First-principles data

When trigonal ZrSe<sub>2</sub> (P-3m1) (+2% [1-100] uniaxial strain, lateral dimensions fixed) is calculated with PBE+D3(BJ), the elastic strain energy is 3.027 meV atom⁻¹ and the longitudinal stress in uniaxial tension (+) or compression (−) is 2.205 GPa.
When hexagonal SiGeC<sub>2</sub> (P-6m2) ((10-10)-plane biaxial strain: -2.25%) is calculated with LDA, the elastic strain energy is 12.34 meV atom⁻¹ and the average in-plane stress (σ<sub>xx</sub> + σ<sub>yy</sub>)/2 (tensile > 0) is -5.728 GPa.
We ran MACE-MPA-0 (machine-learned potential) on M'-type YTaO<sub>4</sub> ((001)-plane biaxial strain: -0.75%) and found that its elastic strain energy is 0.985 meV atom⁻¹ and its average in-plane stress (σ<sub>xx</sub> + σ<sub>yy</sub>)/2 (tensile > 0) is -1.681 GPa.
When rhombohedral SiGe (R-3m) ((10-10)-plane biaxial strain: +2%) is calculated with Tersoff (force field), the elastic strain energy is 9.373 meV atom⁻¹ and the average in-plane stress (σ<sub>xx</sub> + σ<sub>yy</sub>)/2 (tensile > 0) is 3.432 GPa.
We ran RPBE on orthorhombic CsCaI<sub>2</sub>Br (Pmmm) ((001)-plane biaxial strain: -2%) and found that its elastic strain energy is 3.638 meV atom⁻¹ and its average in-plane stress (σ<sub>xx</sub> + σ<sub>yy</sub>)/2 (tensile > 0) is -0.612 GPa.
We ran PET-OMAD-S+D3(BJ) (machine-learned potential) on In2O3 (C2/m) (-2% biaxial strain in the (100) plane) and found that its elastic strain energy is 8.403 meV atom⁻¹ and its average in-plane stress (σ<sub>xx</sub> + σ<sub>yy</sub>)/2 (tensile > 0) is -5.327 GPa.
We ran PBEsol on rhombohedral MgInAlO<sub>4</sub> (R3m) ((0001)-plane biaxial strain: -0.8%) and found that its elastic strain energy is 1.444 meV atom⁻¹ and its average in-plane stress (σ<sub>xx</sub> + σ<sub>yy</sub>)/2 (tensile > 0) is -2.381 GPa.
When tetragonal PtAu (P4/mmm) ((110)-plane biaxial strain: -0.5%) is calculated with EAM (force field), the elastic strain energy is 0.487 meV atom⁻¹ and the average in-plane stress (σ<sub>xx</sub> + σ<sub>yy</sub>)/2 (tensile > 0) is -0.957 GPa.
When cubic CuCo<sub>4</sub>AlSe<sub>8</sub> (F-43m) (uniaxial strain ∥ [111]: -0.5%) is calculated with MACE-MPA-0 (machine-learned potential), the elastic strain energy is 0.166 meV atom⁻¹ and the longitudinal stress in uniaxial tension (+) or compression (−) is -0.568 GPa.
We ran MACE-MPA-0 (machine-learned potential) on rutile-type RuO<sub>2</sub> ((001)-plane biaxial strain: -1.2%) and found that its elastic strain energy is 2.309 meV atom⁻¹ and its average in-plane stress (σ<sub>xx</sub> + σ<sub>yy</sub>)/2 (tensile > 0) is -2.812 GPa.
When monoclinic GeSiO<sub>4</sub> (C2) ((001)-plane biaxial strain: +1.6%) is calculated with PBEsol, the elastic strain energy is 1.179 meV atom⁻¹ and the average in-plane stress (σ<sub>xx</sub> + σ<sub>yy</sub>)/2 (tensile > 0) is 1.022 GPa.
When rhombohedral MgZnO<sub>2</sub> (R3m) ((0001)-plane biaxial strain: +1.6%) is calculated with PBE, the elastic strain energy is 4.616 meV atom⁻¹ and the average in-plane stress (σ<sub>xx</sub> + σ<sub>yy</sub>)/2 (tensile > 0) is 3.804 GPa.
When In2Ga2As3Sb (R3m) (-0.75% uniaxial strain along [0001]) is calculated with GFN1-xTB (tight binding), the elastic strain energy is 0.370 meV atom⁻¹ and the longitudinal stress in uniaxial tension (+) or compression (−) is -0.578 GPa.
When tetragonal Ge<sub>3</sub>Si (P-4m2) (uniaxial strain ∥ [100]: -0.75%) is calculated with PBE, the elastic strain energy is 0.538 meV atom⁻¹ and the longitudinal stress in uniaxial tension (+) or compression (−) is -0.971 GPa.
When h-BN-type MgO (uniaxial strain ∥ [0001]: +2.25%) is calculated with AM05, the elastic strain energy is 3.526 meV atom⁻¹ and the longitudinal stress in uniaxial tension (+) or compression (−) is 4.310 GPa.
We ran PET-MAD-S 1.6 (machine-learned potential) on half-Heusler ZrNiSn (F-43m) ((001)-plane biaxial strain: -2%) and found that its elastic strain energy is 13.26 meV atom⁻¹ and its average in-plane stress (σ<sub>xx</sub> + σ<sub>yy</sub>)/2 (tensile > 0) is -5.782 GPa.